Q: What does r²SCAN+rVV10 give for La4AsO2 (space group C2/m)?
A: The E_f is -2.16 eV per atom.

Task: estimate the r²SCANh result for tetragonal In2S3.
Answer: E_f -0.79 eV per atom
Experiment gives In2S3 (I41/amd) a formation enthalpy of -356 kJ/mol.

Q: What does r²SCAN+U give for MnRu2O6 (space group P-31m)?
A: The E_f is -1.42 eV per atom.

Q: What does r²SCAN+U give for CrSiO3 (space group Fmmm)?
A: The E_f is -2.57 eV per atom.

Q: What does r²SCAN+D4 give for As2Te3 (space group P63)?
A: The E_f is 0.06 eV per atom.
In the lab, As2Te3 (C2/m) shows a formation enthalpy of -9 kcal/mol, or -0.0781 eV/atom (298 K).

Task: estimate the DFT (r2SCAN) result for Ni5H4 (space group R-3m).
Answer: E_f 0.01 eV per atom

Q: What does DFT (r2SCAN) give for ScAlTiO5 (space group P-1)?
A: The E_f is -3.43 eV per atom.

Task: estimate the hybrid DFT (HSE06) result for LiCoPO4 (space group Cc).
Answer: E_f -2.25 eV per atom

Q: What does DFT (PBEsol) give for NiPd6TlH2 (space group P4/mmm)?
A: The E_f is -0.14 eV per atom.

Task: estimate the r²SCAN+rVV10 result for PtV2Te3 (space group C2/m).
Answer: E_f -0.48 eV per atom

Task: estimate the DFT (r2SCAN) result for Be5SiB2C (space group I-4m2).
Answer: E_f -0.08 eV per atom

Q: What does DFT (r2SCAN) give for Co2AlSi2 (space group P-3m1)?
A: The E_f is -0.45 eV per atom.

Task: estimate the DFT (r2SCAN) result for MnFeAs (space group Cmc21).
Answer: E_f -0.10 eV per atom

Q: What does DFT (r2SCAN) give for Ta3Fe3Co3ZnAl2 (space group Imm2)?
A: The E_f is -0.29 eV per atom.

Task: estimate the DFT (r2SCAN) result for SrNi2C2 (space group Pm).
Answer: E_f -0.11 eV per atom

Q: What does DFT (r2SCAN) give for Y4CoSi2 (space group C2/m)?
A: The E_f is -0.56 eV per atom.